Calculated properties

Q: What does HISS give for the point defect V_Rh⁰ (5-fold site) in MgLa₂Rh₃Ge₄ (#115) (30-atom cell)?
A: The density of states within about 0.4 eV of the Fermi level is 0.431 states/eV per atom.

Q: What does DD-RSH-CAM give for HgZnC4N4S4 (P1)?
A: The calculated widest gap near the Fermi level is 5.079 eV and the calculated gap between filled and empty levels is 5.079 eV.